Task: estimate the r2SCAN+D4 result for Ag4C2S3O3 [Pm] (remark: doubtful: the cell and its end members may not have kept one structure).
Answer: ΔE_mix vs. P21/m Ag2CO3 and P21/m Ag2CS3 -7.985 meV/atom